Relaxed structures from a DFT study of these cases:
- a Si vacancy with added 2 H near the interface of pseudomorphic Si0.75Ge0.25 on Si(001)
- a Si vacancy near the interface of pseudomorphic Si0.75Ge0.25 on Si(001)

They can include metastable forms and reference structures, such as a clean host or a free molecule. Learned potentials proposed many of the starting structures, and made any amorphous part.

A periodic cell (Ge30H2Si209, charge -2), relaxed in HSE06:
241
Lattice="12.174 0 0 0 12.174 0 0 0 32.9198" pbc="T T T"
Si 7.914 0.599 0.686
Si 11.564 1.854 0.692
Si 3.038 3.031 0.71
Si 6.679 4.288 0.69
Ge 10.343 5.475 0.715
Si 1.829 6.681 0.707
Si 5.469 7.926 0.707
Ge 9.12 9.135 0.715
Ge 0.63 10.307 0.691
Si 4.272 11.563 0.714
Ge 0.012 0.025 2.09
Si 3.663 1.213 2.079
Ge 7.31 2.443 2.086
Si 10.971 3.632 2.107
Si 2.408 4.848 2.062
Si 6.106 6.109 2.058
Si 9.75 7.309 2.125
Si 1.23 8.474 2.108
Si 4.856 9.737 2.09
Si 8.468 10.98 2.09
Ge 4.25 5.495 3.445
Si 7.91 6.71 3.443
Si 1.87 0.606 3.466
Si 5.468 1.794 3.466
Si 9.166 3.032 3.481
Si 0.606 4.273 3.462
Si 11.582 7.892 3.48
Si 3.038 9.13 3.467
Si 6.669 10.351 3.466
Ge 10.303 11.568 3.503
Si 6.087 0.001 4.845
Si 3.614 7.319 4.85
Si 7.292 8.515 4.798
Si 10.972 9.706 4.835
Si 2.467 10.968 4.824
Si 9.718 1.247 4.9
Ge 1.215 2.429 4.87
Ge 4.872 3.623 4.888
Ge 8.533 4.878 4.864
Si 0.008 6.075 4.861
Si 7.886 0.645 6.23
Si 1.824 6.68 6.232
Ge 5.481 7.88 6.223
Ge 9.134 9.077 6.213
Ge 0.621 10.364 6.23
Si 4.258 11.607 6.203
Si 11.538 1.825 6.272
Si 3.029 3.046 6.294
Si 6.708 4.253 6.279
Si 10.389 5.463 6.259
Si 0 0.029 7.65
Si 3.662 1.216 7.62
Si 7.302 2.436 7.636
Si 10.961 3.643 7.642
Si 2.44 4.878 7.633
Si 6.08 6.048 7.648
Si 9.713 7.238 7.629
Si 1.216 8.497 7.594
Ge 4.881 9.787 7.619
Ge 8.531 10.977 7.624
Si 1.837 0.628 8.992
Si 5.465 1.86 8.993
Si 9.128 3.044 9.004
Si 0.617 4.267 9.001
Si 4.26 5.436 9.013
Si 7.908 6.641 8.997
Ge 11.553 7.911 9.003
Ge 3.014 9.113 9.028
Si 6.718 10.336 9.027
Si 10.374 11.576 9.031
Ge 6.116 0.027 10.381
Si 9.718 1.214 10.37
Si 1.267 2.457 10.362
Si 4.938 3.658 10.406
Si 8.409 4.808 10.378
Si 0.026 6.073 10.392
Ge 7.239 8.465 10.416
Si 10.945 9.758 10.417
Si 2.391 10.985 10.375
Ge 3.755 7.278 10.462
Ge 11.588 1.8 11.738
Si 3.072 3.071 11.741
Ge 10.287 5.5 11.706
Si 7.94 0.649 11.807
Si 6.602 4.499 11.841
Si 1.833 6.681 11.772
Si 9.112 9.149 11.759
Si 0.613 10.341 11.762
Ge 4.232 11.555 11.787
Si 5.626 7.539 11.954
Si 7.279 2.554 13.022
Si 3.611 1.251 13.13
Si 2.404 4.857 13.139
Si 9.728 7.346 13.127
Si 1.271 8.528 13.117
Ge 4.932 9.592 13.087
Si 8.525 10.964 13.139
Ge 10.922 3.661 13.167
Si 0.01 12.133 13.155
H 5.214 5.919 13.684
H 6.869 6.421 13.723
Si 1.832 0.577 14.503
Ge 5.495 1.852 14.483
Si 9.039 3.075 14.498
Si 0.614 4.25 14.507
Ge 11.58 7.959 14.492
Si 3.066 9.116 14.521
Si 6.712 10.349 14.518
Si 10.347 11.555 14.503
Si 4.136 5.457 14.601
Si 8.016 6.754 14.607
Ge 9.702 1.234 15.88
Ge 1.224 2.418 15.907
Si 4.861 3.666 15.92
Si 8.531 4.882 15.916
Ge 0.017 6.077 15.92
Si 3.623 7.316 15.929
Si 7.33 8.563 15.923
Si 10.949 9.778 15.914
Si 2.441 10.938 15.876
Si 6.084 12.159 15.881
Si 4.258 11.563 17.247
Si 7.87 0.598 17.282
Si 11.544 1.832 17.297
Si 3.072 3.045 17.3
Si 6.692 4.284 17.266
Si 10.334 5.461 17.301
Si 1.844 6.716 17.325
Si 5.484 7.923 17.253
Si 9.139 9.156 17.292
Si 0.614 10.364 17.261
Si 12.17 0.003 18.639
Si 3.657 1.205 18.638
Si 7.293 2.446 18.627
Si 6.085 6.103 18.633
Si 9.738 7.312 18.638
Si 1.207 8.545 18.649
Si 4.867 9.744 18.622
Si 10.956 3.652 18.663
Si 2.443 4.87 18.656
Si 8.518 10.97 18.654
Si 1.825 0.611 19.999
Si 5.478 1.829 19.999
Si 9.118 3.044 20.002
Si 0.613 4.264 20.012
Si 4.268 5.486 20.006
Si 7.91 6.706 19.999
Si 11.559 7.922 20.006
Si 3.044 9.143 19.998
Si 6.687 10.35 19.999
Si 10.347 11.574 20.008
Si 6.087 0.004 21.361
Si 9.736 1.224 21.367
Si 1.22 2.435 21.366
Si 4.871 3.655 21.363
Si 8.517 4.876 21.359
Si 0 6.094 21.364
Si 3.65 7.314 21.36
Si 7.298 8.527 21.364
Si 10.948 9.745 21.368
Si 2.433 10.963 21.364
Si 7.912 0.609 22.726
Si 11.565 1.831 22.725
Si 3.045 3.048 22.724
Si 6.696 4.263 22.724
Si 10.345 5.482 22.72
Si 1.826 6.703 22.723
Si 5.475 7.918 22.724
Si 9.124 9.135 22.727
Si 0.606 10.352 22.724
Si 4.26 11.573 22.723
Si 12.171 0.004 24.085
Si 3.652 1.223 24.086
Si 7.304 2.436 24.084
Si 10.956 3.658 24.085
Si 2.433 4.875 24.083
Si 6.085 6.09 24.084
Si 9.736 7.306 24.083
Si 1.215 8.527 24.086
Si 4.868 9.745 24.083
Si 8.519 10.96 24.09
Si 1.824 0.615 25.445
Si 5.478 1.828 25.445
Si 9.13 3.044 25.445
Si 0.608 4.267 25.445
Si 4.259 5.481 25.444
Si 7.912 6.696 25.445
Si 11.562 7.915 25.445
Si 3.042 9.137 25.444
Si 6.692 10.35 25.447
Si 10.347 11.569 25.449
Si 6.083 0.002 26.807
Si 9.738 1.221 26.811
Si 1.216 2.441 26.807
Si 4.868 3.654 26.804
Si 8.518 4.868 26.806
Si 12.171 6.09 26.808
Si 3.65 7.308 26.801
Si 7.305 8.522 26.805
Si 10.956 9.742 26.808
Si 2.434 10.963 26.805
Si 7.909 0.61 28.168
Si 11.566 1.832 28.17
Si 3.045 3.048 28.167
Si 6.691 4.259 28.168
Si 10.344 5.476 28.167
Si 1.827 6.701 28.165
Si 5.477 7.911 28.161
Si 9.129 9.133 28.168
Si 0.61 10.351 28.165
Si 4.257 11.569 28.169
Si 0.005 0.003 29.526
Si 3.651 1.223 29.532
Si 7.298 2.433 29.531
Si 10.955 3.654 29.536
Si 2.436 4.875 29.525
Si 6.078 6.085 29.525
Si 9.732 7.301 29.523
Si 1.221 8.527 29.526
Si 4.872 9.736 29.52
Si 8.521 10.96 29.529
Si 1.828 0.61 30.892
Si 5.473 1.828 30.9
Si 9.123 3.04 30.891
Si 0.616 4.265 30.889
Si 4.255 5.481 30.897
Si 7.901 6.697 30.881
Si 11.563 7.908 30.874
Si 3.054 9.126 30.887
Si 6.691 10.349 30.885
Si 10.351 11.574 30.883
Si 8.493 4.867 32.237
Si 0.019 6.098 32.243
Si 7.273 8.515 32.241
Si 10.953 9.735 32.218
Si 2.475 10.96 32.239
Si 9.742 1.218 32.258
Si 1.22 2.438 32.253
Si 4.856 3.654 32.263
Si 3.649 7.305 32.266
Si 6.087 12.17 32.256

A periodic cell (Ge30H2Si209, charge -1, net moment 1 μB), relaxed in HSE06:
241
Lattice="12.174 0 0 0 12.174 0 0 0 32.9198" pbc="T T T"
Si 7.926 0.595 0.693
Si 11.574 1.853 0.695
Si 3.047 3.028 0.713
Si 6.688 4.284 0.693
Ge 10.353 5.473 0.718
Si 1.839 6.68 0.708
Si 5.479 7.922 0.707
Ge 9.131 9.132 0.717
Ge 0.641 10.306 0.693
Si 4.282 11.561 0.716
Ge 0.028 0.025 2.093
Si 3.675 1.21 2.082
Ge 7.322 2.44 2.089
Si 10.983 3.631 2.111
Si 2.419 4.848 2.062
Si 6.119 6.107 2.058
Si 9.764 7.307 2.127
Si 1.244 8.472 2.11
Si 4.87 9.734 2.09
Si 8.487 10.975 2.096
Ge 4.263 5.491 3.444
Si 7.925 6.705 3.443
Si 1.886 0.604 3.472
Si 5.482 1.788 3.47
Si 9.18 3.024 3.484
Si 0.619 4.274 3.465
Si 11.598 7.889 3.483
Si 3.054 9.124 3.467
Si 6.684 10.344 3.466
Ge 10.327 11.559 3.509
Si 7.311 8.509 4.799
Si 11.002 9.7 4.846
Si 2.482 10.96 4.825
Si 6.103 12.165 4.846
Si 9.739 1.238 4.901
Ge 1.238 2.434 4.872
Ge 4.886 3.62 4.887
Ge 8.551 4.874 4.863
Si 0.025 6.075 4.866
Si 3.629 7.313 4.851
Si 7.905 0.628 6.227
Si 1.844 6.677 6.239
Ge 5.498 7.874 6.221
Ge 9.155 9.072 6.211
Ge 0.656 10.348 6.25
Si 4.275 11.589 6.203
Si 11.565 1.816 6.266
Si 3.05 3.05 6.304
Si 6.725 4.247 6.275
Si 10.404 5.462 6.261
Si 0.023 0.023 7.649
Si 3.664 1.199 7.607
Si 7.321 2.425 7.621
Si 10.997 3.639 7.63
Si 6.101 6.043 7.644
Si 9.742 7.243 7.633
Si 1.262 8.482 7.625
Ge 4.896 9.771 7.626
Ge 8.554 10.965 7.628
Si 2.458 4.885 7.65
Si 1.855 0.616 9
Si 5.484 1.809 8.958
Si 9.168 3.01 8.971
Si 0.635 4.266 9.013
Si 4.288 5.455 9.027
Si 7.923 6.655 8.991
Ge 11.581 7.911 9.014
Si 6.733 10.326 9.024
Si 10.399 11.572 9.026
Ge 3.071 9.081 9.08
Si 4.864 3.591 10.337
Si 8.542 4.82 10.31
Ge 6.13 0.006 10.384
Si 9.745 1.205 10.37
Si 1.27 2.446 10.367
Si 0.059 6.079 10.404
Ge 7.314 8.486 10.431
Si 10.986 9.768 10.414
Si 2.408 10.97 10.384
Ge 3.839 7.248 10.569
Si 6.736 4.137 11.624
Ge 10.327 5.531 11.743
Si 7.964 0.614 11.793
Ge 11.597 1.8 11.752
Si 3.059 3.05 11.767
Si 1.857 6.679 11.802
Si 9.172 9.169 11.767
Si 0.633 10.344 11.777
Ge 4.241 11.558 11.784
Si 5.739 7.715 12.071
H 6.353 5.351 12.391
Si 7.32 2.437 13.122
Si 1.253 8.523 13.134
Si 3.61 1.232 13.152
Ge 10.929 3.663 13.176
Si 2.412 4.85 13.161
Si 9.659 7.354 13.154
Ge 4.923 9.675 13.185
Si 8.534 10.961 13.156
Si 0.012 12.134 13.167
H 5.31 5.865 13.851
Si 7.695 6.801 14.318
Si 1.823 0.578 14.525
Ge 5.461 1.851 14.529
Si 9.054 3.12 14.538
Si 0.612 4.256 14.527
Ge 11.54 7.958 14.496
Si 10.345 11.576 14.519
Si 4.126 5.451 14.645
Si 3.034 9.114 14.553
Si 6.728 10.391 14.573
Si 8.41 5.015 15.784
Si 6.078 0.008 15.931
Ge 9.695 1.255 15.901
Ge 1.21 2.421 15.924
Ge 12.159 6.086 15.927
Si 7.314 8.526 15.87
Si 10.931 9.784 15.921
Si 2.427 10.945 15.902
Si 4.835 3.666 15.967
Si 3.607 7.319 15.954
Si 6.691 4.309 17.25
Si 10.245 5.486 17.235
Si 7.869 0.62 17.31
Si 11.531 1.843 17.316
Si 3.044 3.041 17.329
Si 1.815 6.719 17.333
Si 5.482 7.935 17.251
Si 9.106 9.146 17.268
Si 0.593 10.37 17.274
Si 4.243 11.567 17.273
Si 7.289 2.477 18.63
Si 10.909 3.688 18.631
Si 6.07 6.113 18.631
Si 9.718 7.318 18.625
Si 4.86 9.744 18.633
Si 8.503 10.963 18.647
Si 12.155 0.011 18.652
Si 3.642 1.208 18.66
Si 2.422 4.879 18.667
Si 1.191 8.551 18.659
Si 1.808 0.615 20.013
Si 5.472 1.845 20.001
Si 9.11 3.058 20.008
Si 0.575 4.279 19.998
Si 4.255 5.495 20.008
Si 7.896 6.714 19.996
Si 11.537 7.923 20.002
Si 3.033 9.147 20.003
Si 6.678 10.357 20.005
Si 10.329 11.572 20.009
Si 6.081 0.016 21.361
Si 9.725 1.23 21.364
Si 1.196 2.451 21.359
Si 4.859 3.666 21.366
Si 8.506 4.888 21.363
Si 12.158 6.102 21.366
Si 3.64 7.319 21.366
Si 7.29 8.533 21.367
Si 10.936 9.747 21.369
Si 2.424 10.966 21.372
Si 7.904 0.616 22.727
Si 11.552 1.835 22.726
Si 3.028 3.057 22.719
Si 6.686 4.271 22.727
Si 10.334 5.489 22.725
Si 1.814 6.707 22.724
Si 5.467 7.923 22.727
Si 9.115 9.139 22.731
Si 0.595 10.353 22.726
Si 4.254 11.581 22.724
Si 12.164 0.008 24.085
Si 3.642 1.231 24.082
Si 7.298 2.443 24.086
Si 10.947 3.662 24.087
Si 2.425 4.881 24.085
Si 6.078 6.096 24.088
Si 9.73 7.312 24.089
Si 1.208 8.53 24.089
Si 4.863 9.752 24.085
Si 8.513 10.966 24.091
Si 1.819 0.618 25.445
Si 5.471 1.833 25.444
Si 9.124 3.048 25.448
Si 0.602 4.269 25.447
Si 4.254 5.484 25.445
Si 7.907 6.7 25.449
Si 11.558 7.919 25.45
Si 3.038 9.14 25.444
Si 6.688 10.354 25.45
Si 10.342 11.572 25.451
Si 6.08 0.007 26.808
Si 9.737 1.224 26.813
Si 1.215 2.444 26.808
Si 4.866 3.658 26.806
Si 8.516 4.872 26.81
Si 12.169 6.093 26.811
Si 3.649 7.313 26.803
Si 7.303 8.527 26.808
Si 10.954 9.746 26.81
Si 2.432 10.966 26.806
Si 7.908 0.612 28.169
Si 11.566 1.833 28.172
Si 3.045 3.048 28.168
Si 6.691 4.26 28.17
Si 10.344 5.477 28.17
Si 1.827 6.702 28.167
Si 5.478 7.913 28.163
Si 9.129 9.136 28.171
Si 0.611 10.353 28.167
Si 4.258 11.571 28.17
Si 0.008 0.005 29.528
Si 3.655 1.224 29.534
Si 7.301 2.434 29.534
Si 10.958 3.656 29.539
Si 2.439 4.876 29.527
Si 6.081 6.087 29.527
Si 9.736 7.304 29.526
Si 1.224 8.528 29.528
Si 4.875 9.739 29.521
Si 8.523 10.963 29.532
Si 1.833 0.61 30.895
Si 5.479 1.827 30.904
Si 9.128 3.039 30.894
Si 0.621 4.265 30.891
Si 4.26 5.48 30.898
Si 7.906 6.696 30.884
Si 11.569 7.909 30.877
Si 3.059 9.126 30.888
Si 6.696 10.349 30.888
Si 10.356 11.574 30.886
Si 8.501 4.866 32.24
Si 0.027 6.098 32.245
Si 7.282 8.515 32.243
Si 10.962 9.736 32.221
Si 2.484 10.96 32.24
Si 9.751 1.218 32.262
Si 1.228 2.438 32.256
Si 4.864 3.653 32.266
Si 3.658 7.304 32.266
Si 6.096 12.169 32.261
